Computed values

Crystal  Symmetry  Case  Theory  Remark  Result
sapphire (alumina)  -  As$_\text{O}$ center, total spin moment of 0 μB in the +3 charge state and 1 μB in the +2 charge state, with a metastable structure in the +3 charge state  HISS + one-dimensional multiphonon theory with HSE06 coupling  it has rearranged away from the named sites; one charge is never the lowest (negative U); the repulsion is overstated; such values missed their lab check badly, and real capture can be far faster  hole-capture cross section of the +2 charge state at room temperature, direct multiphonon process 2.1e-24 cm²
baddeleyite-type hafnium oxide  -  V$_\text{O}$-V$_\text{O}$ pair, O sites: CN = 4 to Hf, d$_{avg}$ = 2.20 Å, and CN = 3 to Hf, d$_{avg}$ = 2.08 Å, M = 0 μB (q = +2), 1 μB (q = +1), metastable at q = +2  DD-r²SCAN + one-dimensional multiphonon theory with HSE06 coupling  the pair isn't bound at some charges; other routes probably dominate; depends on where the coupling is taken; such values missed their lab check badly, and real capture can be far faster  direct multiphonon-emission cross section for conduction-band electron capture at room temperature, q = +2 1.4e-21 cm²
ordered Hf$_{0.5}$Zr$_{0.5}$O$_{2}$  Pc  N$_\text{O}$ center, O site, 2 Hf + 2 Zr neighbours at a mean 2.19 Å, net moment 1 μB at charge +4 and 0 μB at charge +3  r²SCAN + one-dimensional multiphonon theory with HSE06 coupling  it has rearranged away from the named sites; one charge is never the lowest (negative U); the host also self-traps holes; the repulsion is overstated; such values missed their lab check badly, and real capture can be far faster  hole-capture cross section of the +3 charge state at room temperature, direct multiphonon process 1.8e-21 cm²
β-silicon nitride  -  Ge$_\text{Si}$-Hf$_\text{Si}$ pair, total magnetization (μB): 0 for q = 0, 1 for q = -1  r²SCAN + one-dimensional multiphonon theory with HSE06 coupling  one charge is never the lowest (negative U); the pair isn't bound at some charges; such values missed their lab check badly, and real capture can be far faster  direct multiphonon-emission cross section for conduction-band electron capture at room temperature, q = 0 4.8e-14 cm²